Simulation summary

| formula | symmetry | system | theory | remark | result |
|---|---|---|---|---|---|
| GeNi3PdSi3 | Pm, No. 6 | - | PBEsol+DMFT | - | highest long-lived on-site d-electron moment in the paramagnetic (PM) phase 0.036 Bohr magnetons; maximum equal-time d-shell moment 0.981 Bohr magnetons |
| Mn-Ru-Co-Sn compound MnRuCoSn | F-43m, No. 216 | (110) facet, d_slab = 4.3 Å | PBEsol+DMFT | - | highest long-lived on-site d-electron moment in the paramagnetic (PM) phase 3.413 Bohr magnetons; maximum equal-time d-shell moment 3.613 Bohr magnetons |
| ScFeCo2Sb2 | Pmn21 | Cu substituting for Co (next to 1 Fe, 4 Sb and 3 Sc), 1 in 8 | PBEsol+DMFT | - | highest long-lived on-site d-electron moment in the paramagnetic (PM) phase 2.637 Bohr magnetons; maximum equal-time d-shell moment 2.812 Bohr magnetons |
| Fe-Ir compound Fe2Ir | C2/m, No. 12 | (001) facet, d_slab = 5.8 Å | PBEsol+DMFT | - | highest long-lived on-site d-electron moment in the paramagnetic (PM) phase 2.576 Bohr magnetons; maximum equal-time d-shell moment 2.818 Bohr magnetons |
| Ta2SnO6 | C2/c | V substituting for Sn, 1 in 4 | PBEsol+DMFT | - | highest long-lived on-site d-electron moment in the paramagnetic (PM) phase 2.918 Bohr magnetons; maximum equal-time d-shell moment 2.995 Bohr magnetons |
| Fe-Ir-Ni compound Fe2Ir9Ni | P4/mmm, No. 123 | Mn_Ni, 1-in-4 replacement | PBEsol+DMFT | - | highest long-lived on-site d-electron moment in the paramagnetic (PM) phase 0.871 Bohr magnetons; maximum equal-time d-shell moment 2.285 Bohr magnetons |
| Ni-Au compound Ni4Au3 | I4/mmm, No. 139 | (001) facet, d_slab = 12.1 Å | PBEsol+DMFT | - | highest long-lived on-site d-electron moment in the paramagnetic (PM) phase 0.447 Bohr magnetons; maximum equal-time d-shell moment 1.031 Bohr magnetons; mass enhancement m*/m 2.827 |
| Zr-Mo-Ir compound Zr4MoIr3 | I4/mmm, No. 139 | Fe_Ir (site 2 of 2), 1-in-12 replacement | PBEsol+DMFT | - | highest long-lived on-site d-electron moment in the paramagnetic (PM) phase 0.827 Bohr magnetons; maximum equal-time d-shell moment 1.900 Bohr magnetons |
| Ti-V-Al compound TiVAl2 | P4/mmm, No. 123 | - | PBEsol+DMFT | - | highest long-lived on-site d-electron moment in the paramagnetic (PM) phase 0.275 Bohr magnetons; maximum equal-time d-shell moment 1.885 Bohr magnetons; mass enhancement m*/m 1.321 |
| magnesium palladium telluride MgPd5Te | P4/mmm, No. 123 | - | PBEsol+DMFT | - | highest long-lived on-site d-electron moment in the paramagnetic (PM) phase 0.016 Bohr magnetons; maximum equal-time d-shell moment 0.611 Bohr magnetons |
| Ni2P2O7 (nickel pyrophosphate) | C2/m, No. 12 | V_O[0] (site 2 of 3), cell size N_atoms = 33 | PBEsol+DMFT | not the ground state | highest long-lived on-site d-electron moment in the paramagnetic (PM) phase 1.907 Bohr magnetons; maximum equal-time d-shell moment 1.932 Bohr magnetons |
| yttrium ruthenium oxide Y3RuO7 | C2221, No. 20 | - | PBEsol+DMFT | not the ground state | highest long-lived on-site d-electron moment in the paramagnetic (PM) phase 2.408 Bohr magnetons; maximum equal-time d-shell moment 2.715 Bohr magnetons |
| AsBiCoO5 | P-1, No. 2 | Li_i[0], cell size N_atoms = 32 | PBEsol+DMFT | - | highest long-lived on-site d-electron moment in the paramagnetic (PM) phase 2.895 Bohr magnetons; maximum equal-time d-shell moment 2.917 Bohr magnetons |
| Fe3Ni | Fm-3m | - | PBEsol+DMFT | - | highest long-lived on-site d-electron moment in the paramagnetic (PM) phase 2.043 Bohr magnetons; maximum equal-time d-shell moment 2.478 Bohr magnetons |
| niobium chromium silicide Nb2Cr3Si | R-3m, No. 166 | Cr_Si[0], cell size N_atoms = 24 | PBEsol+DMFT | - | highest long-lived on-site d-electron moment in the paramagnetic (PM) phase 0.387 Bohr magnetons; maximum equal-time d-shell moment 2.029 Bohr magnetons |
| Ta2MoFe | Fm-3m | - | PBEsol+DMFT | - | highest long-lived on-site d-electron moment in the paramagnetic (PM) phase 0.242 Bohr magnetons; maximum equal-time d-shell moment 1.756 Bohr magnetons; mass enhancement m*/m 1.260 |
| A15 Nb3Pb | Pm-3n | - | PBEsol+DMFT | - | highest long-lived on-site d-electron moment in the paramagnetic (PM) phase 0.171 Bohr magnetons; maximum equal-time d-shell moment 1.749 Bohr magnetons; mass enhancement m*/m 1.137 |
| TiCoAl2 | R-3m | - | PBEsol+DMFT | - | highest long-lived on-site d-electron moment in the paramagnetic (PM) phase 0.547 Bohr magnetons; maximum equal-time d-shell moment 1.667 Bohr magnetons; mass enhancement m*/m 1.560 |
| CrRhNi2 | P4/mmm | - | PBEsol+DMFT | - | highest long-lived on-site d-electron moment in the paramagnetic (PM) phase 1.959 Bohr magnetons; maximum equal-time d-shell moment 2.768 Bohr magnetons |
| sodium manganese zirconium selenide Na2MnZrSe4 | P2/m, No. 10 | - | PBEsol+DMFT | not the ground state | highest long-lived on-site d-electron moment in the paramagnetic (PM) phase 4.781 Bohr magnetons; maximum equal-time d-shell moment 4.804 Bohr magnetons |
| Cl6InKTiTl | R3, No. 146 | - | PBEsol+DMFT | - | highest long-lived on-site d-electron moment in the paramagnetic (PM) phase 0.995 Bohr magnetons; maximum equal-time d-shell moment 1.400 Bohr magnetons |
| CMn6N2 (11-20) surface | P-31m, No. 162 | d_slab = 7.1 Å | PBEsol+DMFT | - | highest long-lived on-site d-electron moment in the paramagnetic (PM) phase 3.441 Bohr magnetons; maximum equal-time d-shell moment 3.647 Bohr magnetons |
| YMn2B2 | I4/mmm | (100) surface, 3.4 Å film | PBEsol+DMFT | - | highest long-lived on-site d-electron moment in the paramagnetic (PM) phase 2.880 Bohr magnetons; maximum equal-time d-shell moment 3.225 Bohr magnetons |
| V-Fe-Pt compound VFe2Pt2 | - | (001) surface slab, thickness ≈ 8 Å, indexed as {110} in the underlying tetragonal cell, Ni substituted for the outermost Pt | PBEsol+DMFT | - | highest long-lived on-site d-electron moment in the paramagnetic (PM) phase 2.195 Bohr magnetons; maximum equal-time d-shell moment 2.570 Bohr magnetons |